zircon-type yttrium vanadate / PBEsol / conduction-band effective mass: 1.11 m₀
H$_3$OBr (R3m, rhombohedral), 2D slab, 3 layers thick / r2SCAN+D3(BJ) / conduction-band effective mass: 0.47 m₀
CaLaAgTe$_3$ (Cmcm, orthorhombic) / r2SCAN / conduction-band effective mass: 0.77 m₀
Mg2CdZnO4 (I-42m) / r2SCAN / conduction-band effective mass: 0.27 m₀